First-principles data

- SrBiMn2O6 (strontium bismuth manganese oxide) (space group I4mm, #107): r2SCAN+U plasma frequency 3.36 eV, rms Fermi velocity ⟨v_F²⟩^(1/2) 7.23 ×10⁵ m/s, ρλ 31.7 ×10⁻¹⁶ Ω m², minimum plasma frequency 3.27 eV, largest principal value of ωp 3.53 eV, resistivity × MFP along the best axis 30.6 ×10⁻¹⁶ Ω m²
- SiP2O7 (space group P63/m, #176): r2SCAN meta-GGA incompressibility 95 GPa
- Sr-Ni-Pt-Sn compound Sr2NiPt4Sn3 (space group P-4m2, #115): r2SCAN meta-GGA electric field gradient (EFG) Vzz at strontium nuclei 0.97 ×10²¹ V/m², asymmetry parameter η of the Sr EFG tensor 0.39, modulus of the strontium nuclear quadrupole coupling e²Qq/h 7.15 MHz, highest nuclear quadrupole resonance frequency of strontium 1.18 MHz
- V-Mo-Mn compound V3MoMn4 (space group Pmmm, #47): r2SCAN meta-GGA interband imaginary permittivity ε″ at 3 eV 26, interband imaginary permittivity ε″ at 5 eV 11
- Ba4GeAs4 (space group P-43n, #218): r2SCAN+rVV10 mean net atomic charge of Ba from Bader analysis 1.33 e, mean net atomic charge of Ge from Bader analysis 0.28 e, mean net atomic charge of As from Bader analysis -1.40 e
- Sc4GeAsTe2 (space group P2/m): r2SCAN meta-GGA density of states at the Fermi energy including spin-orbit interaction 0.33 per eV per atom
- pyrochlore Sn2Lu2O7: r2SCAN meta-GGA VB1–VB2 splitting 0.00 eV
- Y-Rh-Sn compound YRh4Sn (space group F-43m, #216): r2SCAN meta-GGA Y-4d N(EF) per eV per Y atom 0.24, Rh-4d N(EF) per eV per Rh atom 0.97, Sn-5s N(EF) per eV per Sn atom 0.16, Sn-5p N(EF) per eV per Sn atom 0.14
- Mg-Ag-Al compound MgAg2Al (space group P4/mmm, #123): r2SCAN meta-GGA interband imaginary permittivity ε″ at 0.5 eV 15, interband imaginary permittivity ε″ at 0.75 eV 8.9, interband imaginary permittivity ε″ at 1 eV 11, interband imaginary permittivity ε″ at 1.25 eV 25, interband imaginary permittivity ε″ at 1.5 eV 31, interband imaginary permittivity ε″ at 2 eV 29
- ordered RuGe0.5Si0.5 (space group P4/mmm, #123): r2SCAN meta-GGA ρ × λ (worst axis) 19.5 ×10⁻¹⁶ Ω m²
- LiNpCl6 (lithium neptunium chloride) (space group C2/m, #12): r2SCAN+rVV10 magnetization M 0.0 μB per atom
- Ac2MnSnS6 (space group P21/c): r2SCAN meta-GGA formation energy from the elements -1.7 eV per atom